First-principles data

formula & space group & case & method & remark & result \\
\hline
(3-aminopropyl)triethoxysilane adsorbed on hydroxylated α-Al2O3(0001), with 15.3 bridging OH per nm² & - & coverage 0.73 per nm², intact & HSE06-D3//r2SCAN+rVV10 & not checked against measurements & adsorption energy E_ads (negative = exothermic) -1.53 eV \\
the reaction CH3OH* + Cl* → CH3O* + HCl* on Ni(111) & - & - & r2SCAN+rVV10//rev-vdW-DF2 & not checked against measurements & energy of reaction with all species adsorbed separately 1.14 eV \\
otherwise H-terminated Si(001)-(2×1) with rebonded SB steps & - & reaction Sb(CH3)3(g) → Sb(CH3)2* + CH3* (dissociative adsorption) at two neighbouring rebonded atoms at a step's foot (bare Si and bare Si), in-plane supercell area 4.73 nm² & RPBE//r2SCAN+rVV10 & not checked against measurements & adsorption energy before reaction, E(adsorbed) − E(separated) -0.75 eV; reaction energy relative to the separated reactants -2.20 eV \\
bixbyite In2O3 & Ia-3 & Sn on In's site, on the 8a site with 6 O neighbours at a mean 2.18 Å & DD-RSH-CAM + a hydrogenic model with r2SCAN's band mass & the host's gap may be too wide; this method missed its lab check & (0/1+) charge transition level above the VBM 3.65 eV; (0/1+) charge transition level below the CBM 0.03 eV \\
OH-terminated α-cristobalite SiO2(101), 4.9 single SiOH/nm² & - & reaction O-GaMe2* + NH3 → O-GaMe(NH2)* + CH4 (co-reactant's ligand exchange; following O-H* + GaMe3 → O-GaMe2* + CH4; the grafted Ga is bonded to one O and one OH of the surface), in-plane supercell area 1.63 nm² & rev-vdW-DF2//r2SCAN+rVV10 & r2SCAN+rVV10 missed its lab check on barriers & activation energy from the adsorbed state 1.24 eV; transition state energy with respect to the isolated reactants 0.28 eV; reverse reaction barrier relative to the adsorbed product state 0.77 eV \\
gas-phase proton-transfer reaction SiBr4 + CH3OH → SiBr3OCH3 + HBr & - & - & transition-state theory with Eckart tunneling on ωB97M-V//ωB97X-D3(BJ) & this method missed its lab check on rates & log10 k at 100 °C (high-pressure limit, k in cm³ molecule⁻¹ s⁻¹) -22.5; log10 k at 200 °C (high-pressure limit, k in cm³ molecule⁻¹ s⁻¹) -20.7; log10 k at 300 °C (high-pressure limit, k in cm³ molecule⁻¹ s⁻¹) -19.5; log10 k at 400 °C (high-pressure limit, k in cm³ molecule⁻¹ s⁻¹) -18.7 \\
gas-phase ion-pair formation e⁻ + GeMe(vinyl) → Ge(vinyl)⁺ + CH3⁻ + e⁻ & - & - & r2SCAN-D4//ωB97X-D3(BJ) & not checked against measurements & 0 K thermochemical threshold energy 9.63 eV \\
bare Ru(0001) surface & - & reaction [C4H9S]* + HfI4 → I* + [C4H9S]HfI3 at a full inhibitor layer of butanethiol (bound by BuSH → C4H9S* + ½ H2; 5.7 per nm²), less one molecule per cell,, in-plane cell area 1.57 nm² & optB88-vdW//r2SCAN+rVV10 & not checked against measurements; the separated products may be too high & energy of the separated products relative to the separated reactants 0.33 eV \\